Task: estimate the ωB97X-D3(BJ) result for gaseous Se(vinyl)Cl⁺ (doublet, cation of: chloro(vinyl)selenium).
Answer: vibrational zero-point energy 1.191 eV, lowest vibrational frequency in the harmonic approximation 114 1/cm and highest harmonic vibrational frequency 3265 1/cm

Task: estimate the ωB97X-D3(BJ) result for gaseous CMe⁺ (singlet, cation of: methylcarbon).
Answer: vibrational zero-point energy 0.894 eV, lowest vibrational frequency in the harmonic approximation 301 1/cm and highest harmonic vibrational frequency 2962 1/cm

Task: estimate the ωB97X-D3(BJ) result for gaseous MoCl4(NMe2)⁻ (triplet, anion of: tetrachloro(dimethylamido)molybdenum).
Answer: vibrational zero-point energy 2.382 eV

Q: What does ωB97X-D3(BJ) give for gaseous SnBr3⁻ (singlet, anion of: tin tribromide)?
A: The vibrational zero-point energy is 0.052 eV.

Q: What does ωB97X-D3(BJ) give for gaseous Co(CO)(NO)(PF3)⁺ (doublet, cation of: carbonyl(nitrosyl)(trifluorophosphine)cobalt)?
A: The vibrational zero-point energy is 0.698 eV.

Task: estimate the ωB97X-D3(BJ) result for gaseous WF5(OtBu)⁻ (doublet, anion of: (tert-butoxo)pentafluorotungsten).
Answer: vibrational zero-point energy 3.726 eV

Q: What does ωB97X-D3(BJ) give for gaseous GeCl3(dmae)⁻ (doublet, rearranged, anion of: trichloro(2-dimethylaminoethoxy)germane)?
A: The vibrational zero-point energy is 4.048 eV.

Q: What does ωB97X-D3(BJ) give for gaseous Zr(vinyl)(OMe)3⁺ (doublet, cation of: trimethoxo(vinyl)zirconium)?
A: The vibrational zero-point energy is 4.483 eV.

Q: What does ωB97X-D3(BJ) give for gaseous MoF(NH2) (name: amidofluoromolybdenum)?
A: The vibrational zero-point energy is 0.726 eV, the lowest vibrational frequency in the harmonic approximation is 123 1/cm and the highest harmonic vibrational frequency is 3623 1/cm.

Task: estimate the ωB97X-D3(BJ) result for gaseous Ir(allyl)2⁻ (singlet, anion of: bis(allyl)iridium).
Answer: vibrational zero-point energy 3.802 eV

Task: estimate the ωB97X-D3(BJ) result for gaseous HfOCl⁺ (singlet, cation of: chlorooxohafnium).
Answer: vibrational zero-point energy 0.104 eV

Q: What does ωB97X-D3(BJ) give for gaseous SiEt(OMe)⁻ (doublet, anion of: ethyl(methoxo)silicon)?
A: The vibrational zero-point energy is 2.887 eV.

Task: estimate the ωB97X-D3(BJ) result for gaseous Ta(SH) (name: (sulfanyl)tantalum) (remark: a ground state's spin is unsure).
Answer: vibrational zero-point energy 0.224 eV

Task: estimate the ωB97X-D3(BJ) result for gaseous Zn(SMe)⁻ (singlet, anion of: (methanethiolato)zinc).
Answer: vibrational zero-point energy 1.030 eV, lowest vibrational frequency in the harmonic approximation 97 1/cm and highest harmonic vibrational frequency 3094 1/cm

Q: What does ωB97X-D3(BJ) give for gaseous PbI4⁻ (doublet, anion of: lead tetraiodide)?
A: The vibrational zero-point energy is 0.047 eV, the lowest vibrational frequency in the harmonic approximation is 25 1/cm and the highest harmonic vibrational frequency is 160 1/cm.

Q: What does ωB97X-D3(BJ) give for gaseous Sn(OtBu)2⁺ (doublet, cation of: bis(tert-butoxo)tin)?
A: The vibrational zero-point energy is 6.814 eV.

Q: What does ωB97X-D3(BJ) give for gaseous SiEt(OMe)2⁺ (singlet, cation of: ethyldimethoxosilicon)?
A: The vibrational zero-point energy is 4.164 eV.

Task: estimate the ωB97X-D3(BJ) result for gaseous RuCl3(OH) (name: trichloro(hydroxo)ruthenium).
Answer: vibrational zero-point energy 0.503 eV, lowest vibrational frequency in the harmonic approximation 104 1/cm and highest harmonic vibrational frequency 3707 1/cm

Task: estimate the ωB97X-D3(BJ) result for gaseous HfCl3(NEt2)⁺ (doublet, cation of: trichloro(diethylamido)hafnium).
Answer: vibrational zero-point energy 3.866 eV

Q: What does ωB97X-D3(BJ) give for gaseous Ga(NEtMe)3⁺ (doublet, cation of: tris(ethylmethylamido)gallium)?
A: The vibrational zero-point energy is 9.056 eV.

Task: estimate the ωB97X-D3(BJ) result for gaseous MoO2Cl(OtBu)⁻ (doublet, anion of: (tert-butoxo)chlorodioxomolybdenum).
Answer: vibrational zero-point energy 3.626 eV

Q: What does ωB97X-D3(BJ) give for gaseous C2H5F (name: fluoroethane)?
A: The vibrational zero-point energy is 1.862 eV, the lowest vibrational frequency in the harmonic approximation is 260 1/cm and the highest harmonic vibrational frequency is 3156 1/cm.

Task: estimate the ωB97X-D3(BJ) result for gaseous In(NCO)⁺ (doublet, cation of: (isocyanato)indium).
Answer: vibrational zero-point energy 0.291 eV, lowest vibrational frequency in the harmonic approximation 51 1/cm and highest harmonic vibrational frequency 1976 1/cm

Task: estimate the ωB97X-D3(BJ) result for gaseous WO2(NMe2)2 (name: bis(dimethylamido)dioxotungsten).
Answer: vibrational zero-point energy 4.675 eV